Simulation summary

[PBEsol on r2SCAN+rVV10 geometries] La-doped rutile TiO2 with 2 La replacing Ti and 1 O vacancy per 12 formula units, lowest-energy config. found, stress = 0, SG P1, ideal rutile axes, a ≤ b (remark: this method missed its lab check; the rutile cell is probably only metastable; the rutile cell is partly reconstructed; the rutile cell can't hold a distortion that may lower it): high-frequency dielectric constant along a = 5.88, ε_∞ (E ∥ b) = 6.17, ε^∞_cc = 6.43
[HISS] m-HfO2, bromine substituting for oxygen, O site with 3 Hf ligands, mean bond length 2.08 Å, net spin moment 1 μB when the charge is +2 and 0 μB when it is +1 (remark: it has rearranged away from the named sites; one charge is never the lowest (negative U); the host also self-traps holes; such values missed their lab check): E_opt (vertical), hole photoionization to the valence band from charge +2 = 2.63 eV
[r²SCAN] amorphous InGaZnO4 of low density (5.24 g/cm³), O atom (bonded to 2 In and 1 Ga; 3.15 Å from the defect) at an O vacancy (charge +2; the missing O was bonded to 1 In, 1 Ga and 1 Zn; nearest metals In at 2.3 Å, Zn at 2.4 Å, Ga at 2.8 Å, In at 3.1 Å and Ga at 3.4 Å) (remark: not checked against measurements; a learned potential made the glass; without the cell's charged background, about 0.2 eV higher per unit of positive charge; with the core hole its sign may differ): ΔE_B(O 1s, initial state) with respect to the pristine-film O average = 0.79 eV, O 1s binding energy shift without final-state effects, relative to the same atom in the absence of the defect = 0.43 eV
[r2SCAN-D4//ωB97X-D3(BJ)] the gas-phase dissociative ionization e⁻ + Ni(CO)2(NMe3) → Ni(CO)2⁺ + NMe3 + 2 e⁻ (remark: not checked against measurements; the double hybrid and the other functionals disagree): thermodynamic energy threshold E_thr at 0 K = 9.55 eV
[PBEsol] AlN (P6_3mc, hexagonal), ordered alloy with scandium at a site fraction x = 1/4 on the aluminum sublattice, B4 parent lattice, cell formula Al3ScN4, cell symmetry P3m1, total charge 0, complete (0001) planes of Sc, [0001] tensile test under uniaxial stress conditions: true stress at 1% elongation = 2.29 GPa, true stress at 2.5% elongation = 6.04 GPa, true stress at 5% elongation = 12.7 GPa, true stress at 7.5% elongation = 19.4 GPa, true stress at 10% elongation = 25.6 GPa, true stress at 12.5% elongation = 30.6 GPa
[HISS] 4H-SiC, platinum interstitial, total spin moment of 1 μB in the +1 charge state and 0 μB in the 0 charge state (remark: such values missed their lab check): vertical transition energy for radiative electron capture, initial charge state +1 = 1.42 eV, Franck-Condon photoionization energy for electron release from charge 0 = 2.85 eV, vertical emission energy for recombination of a valence band hole with the defect in charge state 0 = 0.84 eV, E_opt (vertical), hole photoionization to the valence band from charge +1 = 2.26 eV
[PBEsol on r2SCAN+rVV10 geometries] substrate-free ultrathin film of anatase-type TiO2 (parent space group I41/amd, (001) orientation, 6 cation layers), 2×2 supercell, 6 HF adsorbed on each surface per 57 Å² cell (remark: not checked against measurements): surface energy γ (mean of both faces, relative to the crystal and free HF at 0 K) = -1.20 J/m², binding energy per adsorbed HF relative to the pristine film (negative for favorable binding) = -1.365 eV
[r2SCAN molecular dynamics] H-terminated Si(100)-(2×1) (one H per dimer atom) after addition of 1.7 HF per nm², recoil ejection of F from the surface, F atom 0.13 Å below the topmost atom, with 1 F-Si bond to the surface, recoil along the outward surface normal, 1.18 nm² cell, 0 K (remark: this method missed its lab check on differences between elements' cohesive energies): threshold recoil energy E_th = 7.68 eV, threshold recoil energy / frozen-atom removal energy = 1.22
[PBEsol ΔSCF on HSE06 geometries] bilayer of a-La2O3 on top of a-HfO2, Hf atom (bonded to 8 O at 2.11 to 2.49 Å; 4.4 Å into the amorphous HfO2 from the interface) in a stack (remark: atoms' shifts narrowly missed their lab check; one small model of the interface; the frozen core made Hf's shifts 21% too large in test molecules): Hf 4f core-level shift with respect to the mean binding energy in the a-HfO2 interior = 0.27 eV, initial-state Hf 4f core-level shift with respect to the average line position inside the a-HfO2 = 0.32 eV, final-state (relaxation) component of the Hf 4f chemical shift referenced to the mean peak position inside the amorphous HfO2 = -0.05 eV
[r2SCAN+rVV10 + harmonic transition-state theory on rescaled rev-vdW-DF2 geometries and vibrations] inward F diffusion at Mo(110), the most weakly bound atom of an adsorbed layer of 5.3 F atoms/nm² (3 per cell), with the others left on the surface, from its most stable site on the surface to that 2.15 to 4.3 Å deep (remark: not checked against measurements; the saddle leads to a state with another adatom moved): log₁₀ rate constant (s⁻¹) at 200 °C = -52.4, log₁₀ rate constant (s⁻¹) at 300 °C = -41.1, log₁₀ rate constant (s⁻¹) at 400 °C = -33.3
[PBE0-D3(BJ)//ωB97X-D3(BJ)] the gas-phase dissociative electron attachment e⁻ + SiHF2Cl → SiHFCl + F⁻ (remark: not checked against measurements): thermodynamic energy threshold E_thr at 0 K = 3.33 eV
[PBEsol ΔSCF on r2SCAN+rVV10 geometries] Ir(111) (clean surface), C atom (bonded to H and 2 C, and to 2 Ir of the surface) of intact adsorbed (1,3-cyclohexadiene)(methylcyclopentadienyl)iridium, adsorbate coverage of 0.98 per nm² (remark: its lab check passed, but had no case like this; partly dissociated, with a bond stretched by over 18%): BE(C 1s) relative to the Fermi edge with single-line experimental calibration = 284.89 eV